{"formula": "p(2×1)-O/Mo(110) (0.5 ML, threefold hollow)", "case": "surface Mo atom (bonded to 2 O and 10 Mo, and to O of the adsorbate; 1.1 Å below the adsorbate-free surface's top heavy atom) beside intact adsorbed benzaldehyde, adsorbate coverage of 0.89 per nm²", "xc": "PBEsol ΔSCF on r²SCAN+rVV10 geometries", "remark": "its lab check passed, but had no case like this", "binding energy Eb of the molybdenum 3d5/2 level with respect to the Fermi energy after calibration to one experimental line [eV]": 228.34, "EB(Mo 3d5/2) − EB(substrate Mo 3d5/2) [eV]": 0.45}